First-principles data

Compound	Symmetry	Case	Method	Remark	Result
Sc2RhZn	No. 225	-	HSE	-	minimum optical phonon frequency ω_min at the Γ point (imaginary modes negative) 88.81 1/cm
Ge2Si	No. 140	-	GGA-PBEsol	-	V/N 17.4 Å^3/atom
CaYSeS	No. 160	+1.2% shear strain between [0001] and [1-100]	DFT-LDA	-	DOS within ~0.2 eV of EF 0.334 states/eV per atom; mean Fermi velocity ⟨vF⟩ 6.510 10⁵ m/s; E_strain 0.690 meV per atom; shear stress component 0.845 GPa
ScGa2Al2N5	No. 160	-1% biaxial strain in the (0001) plane	HSE	-	unit-cell edge length a 3.157 Å; length of lattice vector c 39.55 Å; ρ 4.500 g/cm^3; mean nearest-neighbor separation 1.925 Å; d_min(N–first shell) 1.884 Å; longest N bond length in the first coordination shell 2.122 Å
Rb2CaCd2Te4	No. 12	-	GGA-PBEsol	-	ΔEf -0.93 eV/atom
Hf2W3Mn	R-3m	-	optPBE-vdW	-	DOS within ~0.2 eV of EF 0.580 states/eV per atom
Fe2Bi2O7	No. 12	-	PBEsol+SOC	-	magnetic moment 0.54 μB/atom
FrCsAgGaF6	No. 216	-	DD-PBE0	-	calculated band-gap energy 7.12 eV
NbPtS3Se	No. 156	-	HSE	-	DOS within ~0.2 eV of EF 0.321 states/eV per atom
SrRuNiSi2	No. 119	-	GGA-PBEsol	-	electron-phonon resistivity at 300 K 19.8 μΩ-cm
Lu4NbV3Si4	No. 121	-	r²SCAN	doubtful: two programs disagree under PBEsol	magnetic moment 0.21 μB/atom
Cu2Ga3	No. 164	-	optB88-vdW	-	DOS within ~0.2 eV of EF 0.395 states/eV per atom
In2NP	No. 156	-	PET-MAD-S 1.6 (machine-learned potential)	-	V/N 20.2 Å^3/atom
Ca6AgAuIn4	I4/mmm	-	PET-OMat-S (machine-learned potential)	doubtful: it relaxed to a cell whose proportions differ from the given one's by over 8%	speed of sound (shear waves, polycrystal) 1.933 km s⁻¹; θD^el 213.0 K
BaSi2	No. 141	-	r2SCAN-L	-	DOS within ~0.2 eV of EF 0.331 states/eV per atom
PbCd3S2Te2	No. 156	-	GGA-PBEsol	without LO-TO splitting	highest phonon wavenumber at q = 0 (without LO–TO splitting) 252 1/cm